Simulation summary

Compound & System & Method & Remark & Mean Te nearest-neighbour bond length [Å] & Displacement of the Te atom from its ideal lattice site [Å] & Average first-nearest-neighbor (1NN) distance at the host site prior to substitution [Å] \\
\hline
Sb-site-doped GaSb (F-43m) with 2.7×10²⁰ Te atoms per cm³ (1.56% of that sublattice) & periodic array of neutral dopants, at the undoped r2SCAN+rVV10 lattice, site symmetry -43m & DFT-r2SCAN & not checked against measurements & 2.744 & 0.00 & 2.643 \\